Simulation summary

Compound	Symmetry	System	Theory	Remark	Calculated E_gap (HOMO-LUMO) [eV]
In2Ga2SSe3	P3m1	Pb replacing In (Pb_{In}) (site 1 of 2), 12.5% Pb substitution	PW91	doubtful: the moment doesn't fit the electron count, so bands are partly filled on this k-mesh	0.000
Cd5Se4Te	I-4m2	Bi replacing Se (Bi_{Se}) (site 2 of 2), 25% Bi substitution	PBE0	-	0.000
In3Al3P2Sb4	P3m1	Si substituting for P (next to 4 Al), 25% Si	DFT (PBE)	-	0.000
HfZrO4	P21	N replacing O (N_{O}) (site 2 of 4), 12.5% N substitution	mBJ	-	3.030
PbGeO3	C2/m	neutral vacant O site (Va_{O}) (next to 2 Ge), 30 atoms/cell	hybrid DFT (HSE06)	-	0.819
CdZn3S2Se2	P3m1	P replacing Se (P_{Se}) (next to 1 Cd and 3 Zn), 25% P substitution	DFT (r2SCAN)	-	0.000
BaSrHf2O6	Cmmm	Fe replacing Hf (Fe_{Hf}), 25% Fe substitution	DFT (PBE)	-	0.000
YSc6N7	C2/m	-	DFT (PBEsol)	-	0.000
Ta3NbN4	Cmm2	S substituting for N (next to 2 Nb and 4 Ta), 6.25% S	DFT (PBEsol)	-	0.000
MgZn5O6	P-3m1	Al replacing Zn (Al_{Zn}) (site 3 of 3), 20% Al substitution	optB88-vdW	-	0.000
Pb2SSe	P4/nmm	-	DFT (PBEsol)	-	0.168
MoP2	P63/mmc	-	DFT (PBEsol)	-	0.000
Si12BiGe11	P1	-	DFT (PBE)	-	0.000
Y2Sc2InN5	C2/m	C replacing N (C_{N}) (next to 2 In, 1 Sc and 3 Y), site fraction 1/15	HSE06+D3(BJ)-ATM	-	0.390
Hg2ZnSTe2	Imm2	-	DFT (PBEsol)	-	0.000
InGa3Se3S	P3m1	neutral antisite Se on the S sublattice (Se_{S}), 32 atoms/cell	PBE+D4	-	0.678